We ran DFT (r2SCAN) on monoclinic Pb2 S8 Zr3 (space group No. 12) and found that its magnetization M is 0.00 μB/atom.
We ran DFT (r2SCAN) on tetragonal Ga1 Ni2 Ti2 (space group No. 136) and found that its magnetization M is 0.00 μB/atom.